BaSiP2O8 (space group C2/m), Sb substituting for P, 1 in 8
functional: HSE06
substitution energy: 5.94 eV

YTlP<sub>2</sub>Se<sub>6</sub> (space group P2<sub>1</sub>, monoclinic)
functional: HSE06
theoretical widest gap near the Fermi level: 2.382 eV
theoretical gap between filled and empty levels: 2.382 eV

vanadium oxide (VO) (space group P4/nmm, tetragonal)
functional: r2SCAN
lattice constant a: 2.839 Å
lattice constant c: 4.359 Å
density: 6.328 g/cm³
mean distance to the nearest neighbour: 2.061 Å
shortest distance between two atoms: 2.061 Å
experiment: VO (Fm-3m): density 5.55 g/cm³ (298 K)

Zn2SnSiAs4 (space group I-42m), neutral Si vacancy, 32-atom cell
functional: r2SCAN+rVV10
theoretical gap between filled and empty levels: 0.000 eV

MgAg<sub>2</sub>SiS<sub>4</sub> (space group I-42m, tetragonal), substitutional Ga on the Si site (Ga<sub>Si</sub>), 1 out of 4
functional: PBEsol
substitution energy: 0.76 eV

CaGa4 (space group Fmmm)
functional: PET-MAD-S 1.6 (machine-learned potential)
volume: 19.9 Å³/atom

Ir2AuTe4 (space group Fd-3m, no. 227), Br substituting for Te (Br_Te), 1 out of 32
functional: PBEsol
substitution energy: 0.55 eV

lanthanum aluminum tantalum oxide (LaAlTa<sub>2</sub>O<sub>8</sub>) (space group Cm, monoclinic), substitutional F on the O site (F<sub>O</sub>) (site 4 of 8), x_F = 6.25%
functional: PBEsol
theoretical widest gap near the Fermi level: 3.370 eV
theoretical gap between filled and empty levels: 0.000 eV

ZrRhCuIn intermetallic (space group F-43m, cubic), (110) surface plane, film thickness 11.3 Å
functional: r2SCAN
work function: 4.04 eV

RuCo2Al (space group Fm-3m)
functional: PBEsol
formation energy: -0.12 eV/atom

SrCd6Zn2Ag2 (space group Amm2)
functional: vdW-DF-C09
volume: 20.4 Å³/atom

hafnium zirconium nitride (Hf<sub>2</sub>ZrN) (space group Pnna, orthorhombic), neutral missing N atom (v<sub>N</sub>), supercell of 32 atoms
functional: PBEsol
density of states within about 0.4 eV of the Fermi level: 0.669 states/eV per atom